Calculated properties

[TM] MoCrLa₂O₈ [C2], uniaxially strained by +3% along [001]: largest on-site spin moment = 1.684 μ_B